We ran r2SCAN+rVV10 on the etch step (*Ge)GeCl3 + *Si-Cl → *Ge-*Si + GeCl4(g), where the two that stay were already bonded before the step (GeCl4 leaving, with a neighbour's Cl; once the site has reacted with 2 HCl) on (2×1)-reconstructed Si₀.₅Ge₀.₅(100) surface with each dimer atom terminated by one chlorine atom (at the Ge initially coordinated to three Cl (2.15, 2.15, 2.16 Å) and one Ge (2.49 Å), cleavage of its 2.49 Å bond, 1.22 nm² surface cell) (remark: includes the strain of a crowded layer; one random arrangement of the alloy) and found that its Ge-Cl distance at the transition state (a bond that the reaction forms) is 2.45 Å, its scissile Si–Cl bond length in the transition structure is 2.21 angstrom and its TS bond distance of the Ge–Ge bond cleaved in the reaction is 4.20 angstrom.